Computed values

crystal & space group & method & result & experiment \\
\hline
MnHgK2F6 & Fm-3m & r²SCAN & density ρ 4.54 g/cc; ΔE vs. competing phases 133 meV/atom; cohesive energy (E_coh) 3.64 eV/atom & - \\
β-Mg2P2O7 & - & r²SCAN & density ρ 3.15 g/cc; ΔE vs. competing phases -20 meV/atom; cohesive energy (E_coh) 5.50 eV/atom & Mg2P2O7 (monoclinic, P21/c): density = 3.058 g/cm³ \\
half-Heusler IrTiSb & - & r²SCAN & density ρ 10.40 g/cc; ΔE vs. competing phases -230 meV/atom; cohesive energy (E_coh) 5.72 eV/atom & - \\
brownmillerite Al2Ca2O5 & - & r²SCAN & density ρ 3.50 g/cc; ΔE vs. competing phases -2 meV/atom; cohesive energy (E_coh) 6.15 eV/atom & density = 3480 kg/m³ (orthorhombic, prepared at 2500 MPa, X-ray density) \\
Hg3AuAs2Cl & R-3m & r2SCAN+rVV10 & density ρ 9.08 g/cc; ΔE vs. competing phases 92 meV/atom; cohesive energy (E_coh) 2.07 eV/atom & - \\
K2CoS2 & Ibam & r2SCAN+rVV10 & density ρ 2.67 g/cc; ΔE vs. competing phases -35 meV/atom; cohesive energy (E_coh) 3.65 eV/atom & - \\
CoMo2B2 & P4/mbm & r²SCAN & density ρ 8.78 g/cc; ΔE vs. competing phases 78 meV/atom; cohesive energy (E_coh) 6.06 eV/atom; DOS(EF) 0.55 per eV per atom & - \\
NiMg3CuO5 & Cm & r2SCAN+U & density ρ 4.91 g/cc; ΔE vs. competing phases 62 meV/atom & - \\
Y2ICl2 & C2/m & r2SCAN+rVV10 & density ρ 4.33 g/cc; ΔE vs. competing phases 30 meV/atom; cohesive energy (E_coh) 4.47 eV/atom & - \\
MgO & Fm-3m & PBE & density ρ 3.48 g/cc; ΔE vs. competing phases -1426 meV/atom; cohesive energy (E_coh) 4.99 eV/atom & density = 3.6 g/cm³ (periclase, 298 K), cohesive energy = 1013 kJ/mol, or 5.25 eV per atom (sum over several changes of state) \\
HfNiO2F2 & I4_1md & r2SCAN+U & density ρ 6.97 g/cc & - \\
AlTc2Si & P4mm & r²SCAN & density ρ 7.70 g/cc; cohesive energy (E_coh) 5.62 eV/atom; DOS(EF) 0.411 per eV per atom & - \\